First-principles data

Compound & Symmetry & System & Functional & Remark & Vibrational frequency in the harmonic approximation [1/cm] \\
\hline
quartz (silicon dioxide) & #154 & carbon interstitial, charge 0, C1 symmetry, local vibrational mode: the 2nd highest of 2, an asymmetric Si-C-Si stretch, in a phonon gap & RPBE at r²SCAN's lattice & its lab check passed, but had no case like this & 996 \\
Si(110) covered with hydrogen except at the reacting site & - & band of the Si-Cl stretch of Cl bonded to Si (one mode per cell) at the reacting site after the step SiH2Cl2(g) → SiH2Cl* + Cl* (at two bonded surface atoms (bare Ge and bare Ge)), A$_{cell}$ = 1.3 nm² & PBEsol & the product may have lower forms & 525 \\